Calculated properties

With LAK on r2SCAN geometries, we obtain for a Ga atom (bonded to 4 O at 1.77 to 1.86 Å) in amorphous In-Ga oxide (In:Ga = 1:5) (defect-free, quenched sample 6) (remark: such values missed their lab check; a learned potential made the glass) a C_Q (e²qQ/h) of ⁷¹Ga of -15.0 MHz.